Calculated properties

formula; symmetry; system; theory; remark; result
tungsten titanium molybdenum selenide (W2TiMoSe8); Cm, monoclinic; -; r²SCAN+D3(BJ); -; density of states within about 0.4 eV of the Fermi level 0.288 states/eV per atom
zirconium indium telluride (ZrInTe); P4/nmm, tetragonal; -; r²SCAN+SOC; -; density of states within about 0.4 eV of the Fermi level 0.519 states/eV per atom
calcium copper oxide (Ca2CuO3); Immm, orthorhombic; Te on the Cu site, 1 in every 5 substituted; r²SCAN+SOC; -; density of states within about 0.4 eV of the Fermi level 0.134 states/eV per atom
1T-TiS2; -; Co on the Ti site, 1 in every 9 substituted; rVV10; -; density of states within about 0.4 eV of the Fermi level 0.314 states/eV per atom
MgZr2N; R3m; neutral Mg vacancy, 28-atom cell; HSE; -; density of states within about 0.4 eV of the Fermi level 0.511 states/eV per atom
Ti-Rh-Co-In compound TiRhCoIn; I-4m2, tetragonal; Mn on the Co site, 1 in every 8 substituted; GGA-PBEsol; -; "density of states within about 0.4 eV of the Fermi level 0.588 states/eV per atom; spin polarisation near the Fermi level 1.21 %; net spin moment of the cell 0.859 μB; largest spin moment on one atom 0.987 μB"
Cu2GeS3; Imm2, orthorhombic; As on the Ge site, 1 in every 5 substituted; GGA-PBEsol; -; density of states within about 0.4 eV of the Fermi level 0.274 states/eV per atom
hafnium platinum aluminum germanide (Hf3PtAl3Ge2); P31m, trigonal; -; SG4; -; density of states within about 0.4 eV of the Fermi level 0.613 states/eV per atom
Ca-Mg-Y compound CaMg6Y; P4/mmm, tetragonal; neutral Y-on-Ca antisite defect, 32-site supercell; r²SCAN-L; -; density of states within about 0.4 eV of the Fermi level 0.775 states/eV per atom
MgLa2CBi; P4/mmm, tetragonal; neutral missing Mg atom, 40-site supercell; r²SCAN; doubtful; density of states within about 0.4 eV of the Fermi level 0.364 states/eV per atom
Zr8Se3S; Imm2, orthorhombic; -; GFN1-xTB (tight binding); -; density of states within about 0.4 eV of the Fermi level 2.953 states/eV per atom
TaNbW2; Fm-3m; neutral W-on-Ta antisite, 32-atom cell; r²SCAN; -; density of states within about 0.4 eV of the Fermi level 0.706 states/eV per atom